DFT results

Q: What does r²SCAN with semicore states give for an O atom (bonded to 2 In and 2 Zn at 1.93 to 2.37 Å) in low-density amorphous structure of InGaZnO4 at 5.53 grams per cubic centimetre (pristine, quenched model 5) (remark: such values missed their lab check; a learned potential made the glass)?
A: The ¹⁷O C_Q is 3.01 MHz.

Q: What does ωB97M-V//r²SCAN+rVV10 give for the reaction O-Zr(C5H5)(NMe2)2* + H → O-Zr(C5H5)(NMe2)* + HNMe2 (ligand's removal by a hydrogen atom; following O-H* + ZrCp(NMe2)3 → O-Zr(C5H5)(NMe2)2* + HNMe2; the grafted Zr is bonded to one O of the surface) on low-cristobalite SiO2(101) with 4.9 single silanol groups per square nanometre (lateral cell area of 1.63 nm²) (remark: not checked against measurements; the surface has already gained unpaired spins)?
A: The energy barrier measured from the adsorbed state is 0.13 eV.

Q: What does r²SCAN+rVV10 give for an isolated slab with 5 metal-atom layers built from bulk ferroelectric Pca21 HfO2 in the (111) orientation (polar axis along c, 1 O per surface replaced by 2 Cl each, per 45 Å² cell) (remark: not checked against measurements)?
A: The cation sublattice layer spacing L1–L2 (L1 at the positive face of the polarization P) is 2.974 Å, the cation sublattice layer spacing L2–L3 (L1 at the positive face of the polarization P) is 2.969 Å, the cation sublattice layer spacing L3–L4 (L1 at the positive face of the polarization P) is 2.976 Å and the cation sublattice layer spacing L4–L5 (L1 at the positive face of the polarization P) is 2.995 Å.

Q: What does rev-vdW-DF2 give for the reaction (MeCp)* + O* → cyclo[C(CH2)CHCHCHCH]* + OH* on Rh(211)?
A: The C-H bond length in the transition state (breaking bond) is 1.35 Å, the transition-state H–O distance for the bond being formed is 1.40 Å, the magnitude of the imaginary vibrational wavenumber at the saddle point, slab kept rigid is 1545 cm⁻¹, the net QTAIM charge on the adsorbate in the transition state is -0.73 e and the ZPE correction to the forward barrier is -0.14 eV.